formula, symmetry, system, functional, remark, result
Ba4O3, "P-43m, no. 215", fluorine replacing oxygen, DD-RSH-CAM, -, (+/0) level relative to the valence band maximum 0.37 eV; (+/0) level's depth below the conduction band minimum 0.07 eV
CuInxB1−xS2 (x = 0.125), "I-42d, no. 122", disordered solid solution, DFT-HSE06, -, calculated bandgap bowing coefficient b 0.28 eV
monoclinic HfO2, "P2_1/c, no. 14", complex formed by barium replacing hafnium and carbon replacing oxygen, DFT-HSE06, Ba_Hf–C_O(-1) is lower with its parts further apart, total magnetic moment in charge state -1 1 μ_B
Ba3HfO9Rh2, "P-3m1, no. 164", -, DFT-HSE06, -, calculated VBM–CBM gap 0.96 eV
CuPtSb, "Cmce, no. 64", -, DFT-r2SCAN, -, principal component of the electric field gradient at the platinum site -15.9 ×10²¹ V/m²; Pt quadrupolar asymmetry parameter ηQ 0.76
IrS4, "P2_1/c, no. 14", Ir-193 Mossbauer data, r²SCAN+rVV10, -, quadrupolar splitting for Ir -1.92 mm/s; principal component of the electric field gradient at the iridium site -11.5 ×10²¹ V/m²; Ir quadrupolar asymmetry parameter ηQ 0.70
MnAuSe2, R-3m, -, DFT-r2SCAN, -, principal component of the electric field gradient at the gold site -40.9 ×10²¹ V/m²; Au quadrupolar asymmetry parameter ηQ 0.00
BrCl4Os, "P-1, no. 2", -, r²SCAN+rVV10, -, principal component of the electric field gradient at the osmium site -22.1 ×10²¹ V/m²; Os quadrupolar asymmetry parameter ηQ 0.19; absolute value of eQV_zz/h at the osmium nucleus 459 MHz; highest ν_NQR(Os) 231 MHz
CrHfW, "Imma, no. 74", -, DFT-r2SCAN, -, relative energy of the lowest-lying non-altermagnetic spin structure (lowest altermagnet taken as zero) 0.8 meV per magnetic atom
CrO6OsSr, "P312, no. 149", -, r²SCAN shifted to the HSE06 gap, -, direct contribution to the absorption coefficient at 589 nm 39 per μm
Al2GaP3, "Cc, no. 9", "interstitial aluminum, growth conditions giving the lowest defect formation energy", r²SCAN with HSE06 band edges, further charges may be stable, formation energy ΔEf with the Fermi level at the center of the bandgap 2.85 eV
EuAl2Si2O8, P-3, -, r²SCAN+U, -, Curie temperature TC 0.42 K; magnetic ordering temperature in the mean-field approximation 0.75 K; Weiss constant θ 0.75 K; energy width of the spin-wave spectrum 0.083 meV
MnNi9Sn2, "P4/mmm, no. 123", -, r²SCAN + spin-orbit coupling, -, MCA constant -0.29 MJ/m³; magnetic anisotropy energy (MAE) -0.043 meV per magnetic atom
MgMnTe2, "R3m, no. 160", -, r²SCAN + spin-orbit coupling, -, Mn orbital moment for magnetization along the b axis 0.025 μ_B; μ_orb of Mn (spins ∥ [421]) 0.025 μ_B
CuGaMnRh, "F-43m, no. 216", -, r²SCAN + spin-orbit coupling, -, μ_orb of Mn (spins ∥ [1 −1 1]) 0.016 μ_B; μ_orb of Rh (spins ∥ [1 −1 1]) 0.002 μ_B; μ_orb of Ga (spins ∥ [1 −1 1]) 0.001 μ_B; μ_orb of Mn (spins ∥ [110]) 0.019 μ_B; μ_orb of Rh (spins ∥ [110]) 0.010 μ_B; μ_orb of Ga (spins ∥ [110]) -0.002 μ_B
In2IrMg4Rh, "P-6m2, no. 187", -, DFT-r2SCAN, -, principal component of the electric field gradient at the iridium site 6.11 ×10²¹ V/m²; Ir quadrupolar asymmetry parameter ηQ 0.00; absolute value of eQV_zz/h at the iridium nucleus 121 MHz; highest ν_NQR(Ir) 60.3 MHz